DFT results

When tricarbonyl(2,3-dimethylbutadiene)ruthenium adsorbed on a full inhibitor layer of butylphosphonic acid (bound by BuPO3H2 + OH* → PC4H10O3* + H2O; 3.4 per nm²) on a-SiO2 with an OH site density of 4.1 sites/nm² (A = 1.45 nm² per cell) is calculated with transition-state theory on ωB97M-V//r²SCAN+rVV10 (remark: not checked against measurements; one patch of a glass that a learned potential made; the slab has a lower form; with estimated vibrations), the log10 of the rate coefficient for molecular desorption in s⁻¹ at 150 °C is 11.2 and the log10 of the rate coefficient for molecular desorption in s⁻¹ at 250 °C is 12.6.